First-principles data

Task: estimate the rev-vdW-DF2//r2SCAN+rVV10 result for the reaction O-H* + O-Hf(NEtMe)3* → (O)2Hf(NEtMe)2* + HNEtMe (later ligand exchange; following O-H* + Hf(NEtMe)4 → O-Hf(NEtMe)3* + HNEtMe; the grafted Hf is bonded to two O of the surface) on a-InGaZnO4 surface, OH coverage 6.9 nm⁻² (1.16 nm² cell) (remark: not checked against measurements; may be largely strain; one patch of a glass that a learned potential made; other bonds change too).
Answer: reaction energy (to the separated products) 2.19 eV and desorption energy of the gaseous product 2.14 eV

Q: What does optB88-vdW//rev-vdW-DF2 give for the reaction Co(acac)* → Co(CH3C(O)CHC(CH2)O)* + H* on Co(0001) (acac: acetylacetonate) (remark: this method puts whole depositions too far uphill)?
A: The reaction energy (each species adsorbed separately) is -0.26 eV.

Task: estimate the r2SCAN+rVV10//rev-vdW-DF2 result for the reaction Ni(acac)* + H* → Ni* + Hacac* on Ni/Si-terminated NiSi(111) (Hacac: acetylacetone (enol), acac: acetylacetonate) (remark: this method puts whole depositions too far uphill).
Answer: reaction energy (each species adsorbed separately) 0.78 eV

Q: What does RPBE//r2SCAN+rVV10 give for the reaction SiMe3(NMe2) → SiMe3* + NMe2* (SiMe3(NMe2) = (dimethylamino)trimethylsilane) on clean Ir(111) surface (1.02 nm² cell) (remark: not checked against measurements; a structure isn't fully relaxed)?
A: The reaction energy (from the separated reactants to the adsorbed products, with the surface annealed) is 0.52 eV.

Task: estimate the optB88-vdW//rev-vdW-DF2 result for the reaction SiBrCl2* → SiBrCl* + Cl* on Si-terminated tetragonal MoSi2(112) (remark: not checked against measurements).
Answer: reaction energy (each species adsorbed separately) -0.28 eV

Task: estimate the rev-vdW-DF2//r2SCAN+rVV10 result for the reaction [C6H6N]* + HfCl4 → Cl* + [C6H6N]HfCl3 at a full inhibitor layer of aniline (bound by aniline + OH* → C6H6N* + H2O; 2.7 per nm²), less one molecule per cell, on amorphous TiO2 with 4.1×10¹⁴ OH/cm² (1.46 nm² cell) (remark: not checked against measurements; one patch of a glass that a learned potential made).
Answer: reaction energy (from the separated reactants to the separated products) 0.36 eV

Task: estimate the rev-vdW-DF2//r2SCAN+rVV10 result for the reaction SnH2* → SnH* + H* (decomposition of an adsorbed fragment; the group's H moves to a surface Si atom that is bonded to its site) bridging neighbouring atoms of two dimers in one row (Si and Si) on otherwise clean Si(001)-2×1 (2.36 nm² cell) (remark: not checked against measurements).
Answer: reaction energy (to the product, at the best site found) -1.10 eV

Task: estimate the optB88-vdW//rev-vdW-DF2 result for the reaction Ru(cyclo[CH2CHCHCHCHCH])* → Ru* + cyclo[CH2CHCHCHCHCH]* on Al-terminated RuAl(100) (remark: this method puts whole depositions too far uphill).
Answer: reaction energy (each species adsorbed separately) 0.59 eV

Q: What does optB88-vdW//rev-vdW-DF2 give for Al(CH3)3(a) + MoO2Br2(a) → Al(CH3)3Br(a) + MoO2Br(a) on a Mo(321) surface (remark: this method puts whole depositions too far uphill)?
A: The reaction energy (each species adsorbed separately) is 0.72 eV.

Task: estimate the HSE06-D3(BJ)//r2SCAN+rVV10 result for the etch step *Zn + *OH + HBr(g) → *Zn-Br + H2O(g) (HBr turning OH into H2O) on hydroxylated wurtzite ZnO(0001), with 5.6 bridging OH per nm² (1.08 nm² cell) (remark: not checked against measurements; the polar slab has an unscreened field).
Answer: reaction energy (from the separated reactants to the separated products) -1.46 eV, reaction energy (from the separated reactants to the separated products, at the best site found) -1.66 eV and reaction energy (from the separated reactants to the adsorbed products, before desorption) -2.55 eV

Task: estimate the r2SCAN on r2SCAN+rVV10 geometries result for the reaction Ta-N + HF → Ta-F + H-N of one molecule with one Ta-N bond in amorphous Ta3N5 (at one 1.91 Å bond picked as typical, with the attacked Ta bonded to 5 N, and the leaving N to 3 Ta at angles of 118° and 127° to the bond) (remark: the same calculation in r2SCAN+rVV10 missed its lab check on reaction energies; a learned potential made the glass; other bonds change too; the search is unsure in glasses with a metal; the molecule splits at another bond first; the attacked bond doesn't fully break).
Answer: reaction energy (from the free gas and the empty glass, negative if favourable) -0.03 eV

Q: What does rev-vdW-DF2//r2SCAN+rVV10 give for the reaction Hf(MeCp)2Me(OMe) → Hf(MeCp)2(OMe)* + Me* (Hf(MeCp)2Me(OMe) = methoxo(methyl)bis(methylcyclopentadienyl)hafnium) on clean TiN(100) surface (1.16 nm² cell) (remark: not checked against measurements)?
A: The reaction energy (from the separated reactants to the adsorbed products) is -1.25 eV.